Calculated properties

Within HSE06, Cr-doped polar orthorhombic Hf0.5Zr0.5O2 (Pca2₁) with Cr on 12.5% of cation sites and charge-compensating vacancies on 3.12% of O sites (fully relaxed Hf14Zr14Cr4O62 supercell, one special quasi-random structure) (remark: not checked against measurements) is found to have an average high-frequency dielectric constant ε∞ of 4.55.

polar o-Hf0.5Zr0.5O2 with 12.5% of the cations replaced by C (fully relaxed Hf14Zr14C4O64 supercell, one special quasi-random structure) was studied in r2SCAN+rVV10 (remark: not checked against measurements), where its average high-frequency dielectric constant ε∞ equals 4.57.